When Zr$_{2}$NiGeSi [C2/m] is calculated with r2SCAN, the mean Zr–neighbor distance (8 nearest neighbors) is 2.853 Å. When Zr$_{5}$TaRu$_{8}$Ga$_{2}$ [P2/m] is calculated with r2SCAN, the mean Zr–neighbor distance (8 nearest neighbors) is 2.761 Å and the mean Ta–neighbor distance (8 nearest neighbors) is 2.711 Å. We ran r2SCAN on Zr$_{3}$TiSi$_{4}$O$_{16}$ [C2] and found that its mean Zr–neighbor distance (8 nearest neighbors) is 2.200 Å and its mean Ti–neighbor distance (8 nearest neighbors) is 2.140 Å.